DFT results

Q: What does r²SCAN with semicore states give for a Zn atom (bonded to 5 O at 1.94 to 2.31 Å) in amorphous InGaZnO$_{4}$ quenched at 270 K/ps (quenched structure 8, no defects) (remark: such values missed their lab check; a learned potential made the glass; the sign means little, as η is near 1)?
A: The quadrupole coupling C_Q of ⁶⁷Zn is 19.6 MHz.